| Formula | Symmetry | Case | Functional | Ionisation energy [eV] | observed |
|---|---|---|---|---|---|
| lead telluride | Fm-3m, no. 225 | (110) slab, 18.1 Å film | RPBE | 4.34 | PbTe (Fm-3m): ionisation energy 5 eV (photoemission threshold) |
| TiSn3S7Se | - | freestanding sheet | HSE03 | 6.97 | - |
| SrHfSbBi | R3m | (11-20) surface, 8.5 Å film | GGA-PBEsol | 3.74 | - |
| WMoSe4 | Pmmn, no. 59 | freestanding sheet, 1 layer | PBE+D3(BJ) | 5.17 | - |